Calculations on Ga$_{2}$AlAs$_{3}$ [P3m1, no. 156] (+0.8% (0001) biaxial strain) with PET-OMAD-S+D3(BJ) (machine-learned potential) yield a strain energy of 1.365 meV/atom and a direction-averaged in-plane stress σ$_{ip}$ (positive for tension) of 1.210 GPa.